First-principles data

[r²SCAN] Ti3GaO (Cmcm): electron occupation of the 3d subshell per titanium atom = 2.8, centroid of the occupied Ti 3d PDOS (EF = 0) = -1.84 eV, electron occupation of the 4s subshell per gallium atom = 1.2, centroid of the occupied Ga 4s PDOS (EF = 0) = -7.09 eV, electron occupation of the 4p subshell per gallium atom = 2.6, centroid of the occupied Ga 4p PDOS (EF = 0) = -2.65 eV
[r²SCAN+U] triclinic CaFeV(P2O7)2 (No. 1): electron occupation of the 2p subshell per oxygen atom = 5.1, occupied O 2p band centre relative to the VBM = -4.43 eV
[r²SCAN+rVV10] monoclinic LaBi3Se6 (No. 11): electron occupation of the 5d subshell per lanthanum atom = 1.8, electron occupation of the 4f subshell per lanthanum atom = 0.2, occupied La 4f band centre relative to the VBM = -1.43 eV, electron occupation of the 6s subshell per bismuth atom = 2.0, occupied Bi 6s band centre relative to the VBM = -10.34 eV, electron occupation of the 6p subshell per bismuth atom = 2.3
[r²SCAN] cubic RbSrCoH6 (No. 216): electron occupation of the 4p subshell per rubidium atom = 6.0, occupied Rb 4p band centre relative to the VBM = -9.81 eV, electron occupation of the 3d subshell per cobalt atom = 7.9, occupied Co 3d band centre relative to the VBM = -0.60 eV, electron occupation of the 1s subshell per hydrogen atom = 1.4, occupied H 1s band centre relative to the VBM = -2.41 eV